Calculated properties

formula & symmetry & system & method & remark & result \\
\hline
InGaZnO4 in the amorphous phase & - & O atom (bonded to 1 In and 2 Ga; 2.75 Å from the defect) at an O vacancy (charge +2; the missing O was bonded to 1 In, 1 Ga and 2 Zn; nearest metals Zn at 1.9 Å, Ga at 2.0 Å, Zn at 2.4 Å, In at 2.5 Å and Ga at 3.2 Å) & HSE06 on r2SCAN geometries & such values missed their lab check; a learned potential made the glass & quadrupole coupling C_Q of ¹⁷O 5.64 MHz \\
monoclinic ZrO2 & P21/c & Sc on Zr's site next to Ta on Zr's site, charge +1, spin 1/2, about C1 symmetry, nucleus: O with 3 Zr at 2.06 to 2.16 Å, 2.73 Å from the atom with the most spin & PBEsol on HSE06 geometries & the sign means little, as η is near 1 & quadrupole coupling eQVzz/h of ¹⁷O 0.89 MHz \\
homogeneous gas-phase protolytic reaction between Sn(NH2)2Cl2 and NH3 producing Sn(NH2)3Cl and HCl & - & - & ωB97X-D3(BJ) & - & Sn-Cl distance (reacting bond in the first reactant) 2.31 Å; Sn-Cl Mayer bond order (reacting bond in the first reactant) 0.98; Hirshfeld charge on the Sn in the first reactant 0.63 e; H-N distance (reacting bond in the second reactant) 1.01 Å; H-N Mayer bond order (reacting bond in the second reactant) 1.00 \\
H/4H-SiC(0001) at a coverage of one H on every surface Si site & - & etch step (*C)SiH3 + H(g) → *C• + SiH4(g) (H• breaking the last Si-C back bond, from the Si side; once the site has reacted with 2 H2), A_cell = 0.98 nm² & HSE06-D3(BJ)//r2SCAN+rVV10 & this method missed its lab check on barriers; a lower path may exist; may include the relief of strain in an etched pit; on the hexagonally stacked one of this polytype's two terraces; semilocal DFT tends to lower or remove radicals' barriers & reverse barrier (from the adsorbed products) 2.21 eV \\
Zr-doped GaAs (F-43m, 6.25% of Ga sites substituted, 1.4×10²¹ cm⁻³) & - & neutral dopants in a periodic supercell, undoped r2SCAN lattice parameters, without SOC & LAK on r2SCAN geometries & not checked against measurements & dopant scattering potential for electrons (rms matrix element times cell volume, between states 1.11 Å⁻¹ apart and 0.41 eV from the band edge) 68 eV Å³ \\
pristine GaN (10-10) facet & - & C atom (in CH3; bonded to 3 H, and to Ga of the surface) of reacted Pt(MeCp)Me3 (split into C8H13Pt (on Ga and N) and CH3 (on Ga)), θ = 1.01 nm⁻² & HSE06 ΔSCF on r2SCAN+rVV10 geometries & not checked against measurements; other products may be lower & core-level C 1s binding-energy shift (relative to C bonded to 3 H and Pt in gaseous Pt(MeCp)Me3) -0.88 eV \\
O vacancy with 2 added H atoms near the monoclinic HfO2(001)/amorphous SiO2 interface & - & at a depth of 0.7 Å in monoclinic HfO2 from interface 1 & HSE06 & one site in one model; a metastable level; the passivant doesn't stay bonded at the defect; a nearby site is lower; a lower state of another sort isn't counted; its depth differs with its charge; this method missed its lab check & transition level above valence band of monoclinic HfO2 (+4/+3) 3.33 eV \\
adsorbed AlF3 on Pt(111) & - & - & detailed balance with unit sticking on rev-vdW-DF2 & this method missed its lab check on binding energies & log10 of the desorption rate constant in s⁻¹ (200 °C) 5.7; log10 of the desorption rate constant in s⁻¹ (300 °C) 7.3; log10 of the desorption rate constant in s⁻¹ (400 °C) 8.5 \\